Q: What does DFT (PBEsol) give for Li1 Nb1 (space group Pm-3m, #221)?
A: The volume per atom is 14.8 A^3/atom.